first transition state in the aqueous cleavage of the Si-N bond of Si(NHSiH3)3-NH2 (a cluster model of silicon nitride) by H3PO4 with H3O⁺, 3 further explicit waters, etchant at 1 mol/L, its parts already together, associative path; at this point: Si-O forms by ωB97M-V/SMD//B3LYP-D4 -> WBI(Si–N_leaving) 0.52, IAO partial charge of the central Si 1.73 e, leaving-nitrogen IAO charge -0.76 e, Wiberg bond index of the forming Si–O bond 0.17
the fifth transition state in the aqueous cleavage of the Si-N bond of SiH2(NH2)-NHSiH3 (a cluster model of hydrogen-rich nitride or polysilazane) by F⁻, 3 further explicit waters, etchant at 1 mol/L, associative path; at this point: Si-N breaks by ωB97M-V/SMD//B3LYP-D4 -> WBI(Si–N_leaving) 0.21, IAO partial charge of the central Si 1.37 e, leaving-nitrogen IAO charge -1.00 e
transition state 2 of the aqueous Si(NHSiH3)2F-NHSiH3 + HF reaction (Si-N cleavage, silicon nitride cluster model), 3 further explicit waters, etchant at 1 mol/L, associative path; at this point: H transfer by ωB97M-V/SMD//B3LYP-D4 -> WBI(Si–N_leaving) 0.63, IAO partial charge of the central Si 1.82 e, leaving-nitrogen IAO charge -1.09 e
sixth intermediate in the aqueous cleavage of the Si-N bond of Si(NHSiH3)2F-NHSiH3 (a cluster model of silicon nitride) by HF with H3O⁺, 3 further explicit waters, etchant at 1 mol/L, its parts already together, associative path; at this point: adduct by ωB97M-V/SMD//B3LYP-D4 -> WBI(Si–N_leaving) 0.48, IAO partial charge of the central Si 1.83 e, leaving-nitrogen IAO charge -0.94 e, WBI of the newly formed Si–O bond 0.61
third intermediate in the aqueous cleavage of the Si-N bond of Si(NHSiH3)(OSiH3)(OH)-NHSiH3 (a cluster model of silicon oxynitride) by HF with H3O⁺, 3 further explicit waters, etchant at 1 mol/L, its parts already together, associative path; at this point: adduct by ωB97M-V/SMD//B3LYP-D4 -> WBI(Si–N_leaving) 0.48, IAO partial charge of the central Si 1.89 e, leaving-nitrogen IAO charge -0.94 e, WBI of the newly formed Si–F bond 0.59
fourth transition state in the aqueous cleavage of the Si-N bond of Si(NH2)F2-NHSiH3 (a cluster model of silicon nitride) by H3PO4, 3 further explicit waters, etchant at 1 mol/L, associative path; at this point: 2 H transfers by ωB97M-V/SMD//B3LYP-D4 -> WBI(Si–N_leaving) 0.46, IAO partial charge of the central Si 1.88 e, leaving-nitrogen IAO charge -0.92 e
the first intermediate in the aqueous cleavage of the Si-N bond of Si(NH2)3-NHSiH3 (a cluster model of silicon nitride) by water (helped by HF), 3 further explicit waters, etchant at 1 mol/L, associative path; at this point: adduct by ωB97M-V/SMD//B3LYP-D4 -> WBI(Si–N_leaving) 0.73, IAO partial charge of the central Si 1.72 e, leaving-nitrogen IAO charge -1.22 e, WBI of the newly formed Si–O bond 0.32
second intermediate in the aqueous cleavage of the Si-N bond of Si(CH3)2(NH2)-NHSiH3 (a cluster model of SiCN) by acid hydrolysis with H3O⁺, 3 further explicit waters, etchant at 1 mol/L, associative path; at this point: adduct by ωB97M-V/SMD//B3LYP-D4 -> WBI(Si–N_leaving) 0.38, IAO partial charge of the central Si 1.60 e, leaving-nitrogen IAO charge -0.93 e, WBI of the newly formed Si–O bond 0.73
water-solvated Si(CH3)(NH2)2-NHSiH3, reactant, before attack at the bond written as a dash by ωB97M-V/SMD//B3LYP-D4 -> WBI(Si–N_leaving) 0.75, IAO partial charge of the central Si 1.68 e, leaving-nitrogen IAO charge -1.20 e, energy of the highest occupied molecular orbital -9.227 eV, LUMO eigenvalue (state may have diffuse character) 0.889 eV
the second transition state in the aqueous cleavage of the Si-N bond of SiF3-NHSiH3 (a cluster model of silicon nitride) by H2PO4⁻, 3 further explicit waters, etchant at 1 mol/L, associative path; at this point: 2 H transfers by ωB97M-V/SMD//B3LYP-D4 -> WBI(Si–N_leaving) 0.63, IAO partial charge of the central Si 1.98 e, leaving-nitrogen IAO charge -1.08 e
fourth intermediate in the aqueous cleavage of the Si-N bond of Si(NH2)3-NH2 (a cluster model of silicon nitride) by H3PO4 with H3O⁺, 3 further explicit waters, etchant at 1 mol/L, its parts already together, associative path; at this point: adduct by ωB97M-V/SMD//B3LYP-D4 -> WBI(Si–N_leaving) 0.48, IAO partial charge of the central Si 1.73 e, leaving-nitrogen IAO charge -0.76 e
third intermediate in the aqueous cleavage of the Si-N bond of Si(NH2)3-N(SiH3)2 (a cluster model of silicon nitride) by water (helped by H2PO4⁻), 3 further explicit waters, etchant at 1 mol/L, associative path; at this point: adduct by ωB97M-V/SMD//B3LYP-D4 -> WBI(Si–N_leaving) 0.33, IAO partial charge of the central Si 1.72 e, leaving-nitrogen IAO charge -1.10 e, WBI of the newly formed Si–O bond 0.69
the third intermediate in the aqueous cleavage of the Si-N bond of Si(NH2)2F-NHSiH3 (a cluster model of silicon nitride) by HF2⁻, 3 further explicit waters, etchant at 1 mol/L, associative path; at this point: adduct by ωB97M-V/SMD//B3LYP-D4 -> WBI(Si–N_leaving) 0.44, IAO partial charge of the central Si 1.87 e, leaving-nitrogen IAO charge -0.96 e
the first intermediate in the aqueous cleavage of the Si-N bond of Si(NHSiH3)(NH2)2-NH2 (a cluster model of silicon nitride) by OH⁻, 3 further explicit waters, etchant at 1 mol/L, associative path; at this point: adduct by ωB97M-V/SMD//B3LYP-D4 -> WBI(Si–N_leaving) 0.70, IAO partial charge of the central Si 1.70 e, leaving-nitrogen IAO charge -0.99 e, WBI of the newly formed Si–O bond 0.50
first TS in the aqueous-phase, HF-promoted hydrolysis of the Si-N bond of silicon nitride modeled as the cluster SiF3-NHSiH3, 3 further explicit waters, etchant at 1 mol/L, associative path; at this point: Si-O forms by ωB97M-V/SMD//B3LYP-D4 (remark: the vibrations don't confirm a saddle) -> WBI(Si–N_leaving) 0.86, IAO partial charge of the central Si 2.07 e, leaving-nitrogen IAO charge -1.22 e
second intermediate formed during Si–N scission of Si(NH2)2F-N(SiH3)2 (Si3N4 cluster model) by aqueous H3PO4, 3 further explicit waters, etchant at 1 mol/L, associative path; at this point: adduct by ωB97M-V/SMD//B3LYP-D4 -> WBI(Si–N_leaving) 0.72, IAO partial charge of the central Si 1.85 e, leaving-nitrogen IAO charge -1.34 e, WBI of the newly formed Si–O bond 0.69